{"formula": "SrCa2SSe2", "sg": "Immm", "case": "-1.2% biaxial strain in the (001) plane", "xc": "GW (G0W0 from r2SCAN)", "computed energy band gap [eV]": 3.7}